Computed values

[PBEsol (partly with r²SCAN force constants) + T-matrix and Boltzmann transport] wurtzite AlN [P63mc], P on Al's site, neutral, 1e20 defects/cm³, averaged over directions (remark: the same calculation in r2SCAN missed its lab check): lattice thermal conductivity at 300 K (with only the defect's mass change) = 307 W/(m K), lattice thermal conductivity at 300 K (with only the defect's force-constant change) = 125 W/(m K)
[PBEsol (partly with r²SCAN force constants) + T-matrix and Boltzmann transport] β-Ga2O3 [C2/m], zinc on the gallium site (Zn_Ga), tetrahedral Ga site, q = -1, free-carrier scattering neglected, defect concentration 1 × 10²⁰ cm⁻³, lattice parameters b < c < a (remark: the same calculation in r2SCAN missed its lab check on dopants that give free carriers; the defect's scattering is probably a little low): lattice thermal conductivity at 300 K (along a) = 12.2 W/(m K), lattice thermal conductivity at 300 K (along b) = 20.2 W/(m K), lattice thermal conductivity at 300 K (perpendicular to a and b) = 15.9 W/(m K)
[HSE06 (partly with r²SCAN force constants) + T-matrix and Boltzmann transport] c-BN, arsenic on the boron site (As_B), q = +1, 1 unpaired spin, defect density 1e20 cm⁻³, without phonon-carrier scattering (remark: the same calculation in r2SCAN missed its lab check on dopants that give free carriers; the defect's scattering is probably a little low; leaves out scattering by the defect's spin or reorientation; from a small supercell, whose images affect the defect strongly): lattice thermal conductivity at 300 K (with only the defect's force-constant change) = 514 W/(m K)
[r²SCAN + T-matrix and Boltzmann transport] wurtzite ZnO [P63mc], P on O's site, neutral, 1 unpaired electron, averaged over directions (remark: this method missed its lab check; leaves out scattering by the defect's spin or reorientation; the change in the bonds probably reaches beyond the atoms calculated): lattice thermal conductivity at 300 K (1e17 defects/cm³) = 48.0 W/(m K), lattice thermal conductivity at 300 K (1e18 defects/cm³) = 47.5 W/(m K), lattice thermal conductivity at 300 K (1e19 defects/cm³) = 43.6 W/(m K), lattice thermal conductivity at 300 K (1e20 defects/cm³) = 28.5 W/(m K), lattice thermal conductivity at 300 K (1e21 defects/cm³) = 10.6 W/(m K)
[HSE06 (partly with r²SCAN force constants) + T-matrix and Boltzmann transport] 4H-SiC, V_C, 4H structure, k site of the C sublattice, defect charge +2, phonon-carrier scattering excluded, isotropic average (remark: the same calculation in r2SCAN missed its lab check on dopants that give free carriers; the defect's scattering is probably a little low; rough, as it's largely extrapolated to long waves; from a small supercell, whose images affect the defect strongly; a lower structure may have been missed; this charge state may not be the stable one): lattice thermal conductivity at 300 K (1e21 defects/cm³) = 77.2 W/(m K)
[PBEsol (partly with r²SCAN force constants) + T-matrix and Boltzmann transport] MgO [Fm-3m], interstitial Fe, charge +2, 4 unpaired electrons, no free-carrier scattering, 1e20 defects/cm³ (remark: the same calculation in r2SCAN missed its lab check on dopants that give free carriers; the defect's scattering is probably a little low; leaves out scattering by the defect's spin or reorientation): lattice thermal conductivity at 300 K (with only the defect's force-constant change, as if it had no mass) = 32.2 W/(m K)
[PBEsol (partly with r²SCAN force constants) + T-matrix and Boltzmann transport] beta-Si3N4 [P63/m], Fe on Si's site, charge -2, 4 unpaired electrons, no free-carrier scattering, averaged over directions (remark: the same calculation in r2SCAN missed its lab check on dopants that give free carriers; the defect's scattering is probably a little low; leaves out scattering by the defect's spin or reorientation; may not be converged in the phonon mesh; rough, as it's largely extrapolated to long waves; this method makes the pure crystal's conductivity far too high; sensitive to a small gap between the defect's levels): lattice thermal conductivity at 300 K (1e21 defects/cm³) = 22.0 W/(m K)
[PBEsol (partly with r²SCAN force constants) + T-matrix and Boltzmann transport] cubic diamond (C), substitutional tellurium dopant (Te_C), -1 charge state, 1 unpaired spin, Te displaced from the lattice site on relaxation, without phonon-carrier scattering (remark: the same calculation in r2SCAN missed its lab check on dopants that give free carriers; leaves out scattering by the defect's spin or reorientation; from a small supercell, whose images affect the defect strongly): lattice thermal conductivity at 300 K (1e17 defects/cm³) = 2270 W/(m K), lattice thermal conductivity at 300 K (1e18 defects/cm³) = 2000 W/(m K), lattice thermal conductivity at 300 K (1e19 defects/cm³) = 1120 W/(m K), lattice thermal conductivity at 300 K (1e20 defects/cm³) = 316 W/(m K)
[r²SCAN + T-matrix and Boltzmann transport] zinc-blende ZnSe [F-43m], B on the Zn site, charge +1, no free-carrier scattering (remark: this method missed its lab check on dopants that give free carriers; the defect's scattering is probably a little low): lattice thermal conductivity at 300 K (1e17 defects/cm³) = 18.2 W/(m K), lattice thermal conductivity at 300 K (1e18 defects/cm³) = 18.1 W/(m K), lattice thermal conductivity at 300 K (1e19 defects/cm³) = 17.5 W/(m K), lattice thermal conductivity at 300 K (1e20 defects/cm³) = 14.3 W/(m K), lattice thermal conductivity at 300 K (1e21 defects/cm³) = 7.92 W/(m K)
[r²SCAN + T-matrix and Boltzmann transport] alpha-Al2O3 [R-3c], hydrogen on the oxygen site (H_O), q = -1, H relaxed off-site to a vacancy–interstitial-like geometry, no electron–phonon scattering, defect density 1e20 cm⁻³, isotropic average (remark: this method missed its lab check on dopants that give free carriers; the defect's scattering is probably a little low): lattice thermal conductivity at 300 K (with only the defect's force-constant change) = 29.0 W/(m K)
[r²SCAN + T-matrix and Boltzmann transport] alpha-GaN, phosphorus on the nitrogen site (P_N), defect charge q = 0, n_def = 1 × 10^20 cm^-3, orientation-averaged (remark: this method missed its lab check): lattice thermal conductivity at 300 K (free paths limited by boundaries to 20 nm) = 17.8 W/(m K), lattice thermal conductivity at 300 K (free paths limited by boundaries to 100 nm) = 43.1 W/(m K), lattice thermal conductivity at 300 K (free paths limited by boundaries to 1000 nm) = 93.0 W/(m K)
[PBEsol (partly with r²SCAN force constants) + T-matrix and Boltzmann transport] bixbyite In2O3 [Ia-3], Ga on In's site, S6-symmetric In site, neutral, 1e20 defects/cm³ (remark: the same calculation in r2SCAN missed its lab check): lattice thermal conductivity at 300 K (with only the defect's mass change) = 12.6 W/(m K), lattice thermal conductivity at 300 K (with only the defect's force-constant change) = 12.6 W/(m K)
[r²SCAN + T-matrix and Boltzmann transport] GaInZnO4 [R3m], lanthanum on the indium site (La_In), ordered supercell, charge state 0, 1E+20 defects/cc, isotropic average (remark: this method missed its lab check; the real, disordered material conducts heat much less well): lattice thermal conductivity at 300 K (with only the defect's mass change) = 24.5 W/(m K), lattice thermal conductivity at 300 K (with only the defect's force-constant change) = 22.6 W/(m K)
[r²SCAN + T-matrix and Boltzmann transport] rutile SnO2, boron on the tin site (B_Sn), orientationally averaged, -1 charge state, B displaced on relaxation into an interstitial–vacancy-like pair, without phonon–carrier scattering (remark: this method missed its lab check on dopants that give free carriers; the defect's scattering is probably a little low): lattice thermal conductivity at 300 K (1e17 defects/cm³) = 47.1 W/(m K), lattice thermal conductivity at 300 K (1e18 defects/cm³) = 46.6 W/(m K), lattice thermal conductivity at 300 K (1e19 defects/cm³) = 42.9 W/(m K), lattice thermal conductivity at 300 K (1e20 defects/cm³) = 27.4 W/(m K), lattice thermal conductivity at 300 K (1e21 defects/cm³) = 10.9 W/(m K)
[PBEsol (partly with r²SCAN force constants) + T-matrix and Boltzmann transport] zinc blende InP [F-43m], nitrogen on the phosphorus site (N_P), neutral charge state (remark: the same calculation in r2SCAN missed its lab check): lattice thermal conductivity at 300 K (1e17 defects/cm³) = 51.1 W/(m K), lattice thermal conductivity at 300 K (1e18 defects/cm³) = 50.7 W/(m K), lattice thermal conductivity at 300 K (1e19 defects/cm³) = 47.6 W/(m K), lattice thermal conductivity at 300 K (1e20 defects/cm³) = 33.5 W/(m K), lattice thermal conductivity at 300 K (1e21 defects/cm³) = 17.0 W/(m K)
[r²SCAN + T-matrix and Boltzmann transport] zinc-blende GaAs [F-43m], B on Ga's site, neutral, 1e20 defects/cm³ (remark: this method missed its lab check): lattice thermal conductivity at 300 K (with only the defect's mass change) = 35.2 W/(m K), lattice thermal conductivity at 300 K (with only the defect's force-constant change) = 33.7 W/(m K)
[r²SCAN + T-matrix and Boltzmann transport] zinc blende GaSb, boron on the antimony site (B_Sb), defect charge -2, concentration 1e20 cm⁻³, carrier-phonon scattering not included (remark: this method missed its lab check on dopants that give free carriers; the defect's scattering is probably a little low): lattice thermal conductivity at 300 K (free paths limited by boundaries to 20 nm) = 3.44 W/(m K), lattice thermal conductivity at 300 K (free paths limited by boundaries to 100 nm) = 7.02 W/(m K), lattice thermal conductivity at 300 K (free paths limited by boundaries to 1000 nm) = 14.2 W/(m K)
[PBEsol (partly with r²SCAN force constants) + T-matrix and Boltzmann transport] diamond-cubic Ge [Fd-3m], interstitial Al, charge +1, no free-carrier scattering, 1e20 defects/cm³ (remark: the same calculation in r2SCAN missed its lab check on dopants that give free carriers; from a small supercell, whose images affect the defect strongly; the host's gap nearly or wholly closes in this functional): lattice thermal conductivity at 300 K (free paths limited by boundaries to 20 nm) = 5.52 W/(m K), lattice thermal conductivity at 300 K (free paths limited by boundaries to 100 nm) = 10.3 W/(m K), lattice thermal conductivity at 300 K (free paths limited by boundaries to 1000 nm) = 18.7 W/(m K)
[PBEsol (partly with r²SCAN force constants) + T-matrix and Boltzmann transport] m-HfO2, arsenic on the hafnium site (As_Hf), q = -1, defect density 1×10²⁰ cm⁻³, without phonon-carrier scattering, orientational average (remark: the same calculation in r2SCAN missed its lab check on dopants that give free carriers; the defect's scattering is probably a little low; the host's anharmonic force constants fit less well than usual): lattice thermal conductivity at 300 K (with only the defect's force-constant change) = 11.5 W/(m K)
[r²SCAN + T-matrix and Boltzmann transport] wurtzite BeO, nitrogen on the oxygen site (N_O), charge-neutral paramagnetic centers with 1 unpaired electron, N_def = 1×10^20 cm^-3 (remark: this method missed its lab check; leaves out scattering by the defect's spin or reorientation): lattice thermal conductivity at 300 K (perpendicular to c) = 210 W/(m K), lattice thermal conductivity at 300 K (along c) = 198 W/(m K)
[HSE06 (partly with r²SCAN force constants) + T-matrix and Boltzmann transport] zinc blende AlP, tantalum on the aluminum site (Ta_Al), neutral charge state, spin moment 2 μ_B, defect density 1×10²⁰ cm⁻³ (remark: the same calculation in r2SCAN missed its lab check; leaves out scattering by the defect's spin or reorientation): lattice thermal conductivity at 300 K (with only the defect's mass change) = 40.2 W/(m K), lattice thermal conductivity at 300 K (with only the defect's force-constant change) = 76.4 W/(m K)
[HSE06 (partly with r²SCAN force constants) + T-matrix and Boltzmann transport] cubic BAs, nickel on the boron site (Ni_B), q = -1, 2 unpaired spins, without phonon-carrier scattering (remark: the same calculation in r2SCAN missed its lab check on dopants that give free carriers; leaves out scattering by the defect's spin or reorientation; rough, as it's largely extrapolated to long waves; from a small supercell, whose images affect the defect strongly; rough, as an atom is too loosely held to be harmonic): lattice thermal conductivity at 300 K (1e21 defects/cm³) = 10.1 W/(m K)
[r²SCAN + T-matrix and Boltzmann transport] zinc blende Ge0.5Si0.5 [F-43m], vanadium on the silicon site, ordered structure, charge state -1, 2 unpaired electrons, free-carrier scattering neglected, defect concentration 1 × 10²⁰ cm⁻³ (remark: this method missed its lab check on dopants that give free carriers; leaves out scattering by the defect's spin or reorientation; the real, disordered material conducts heat much less well): lattice thermal conductivity at 300 K (free paths limited by boundaries to 20 nm) = 7.55 W/(m K), lattice thermal conductivity at 300 K (free paths limited by boundaries to 100 nm) = 15.4 W/(m K), lattice thermal conductivity at 300 K (free paths limited by boundaries to 1000 nm) = 28.7 W/(m K)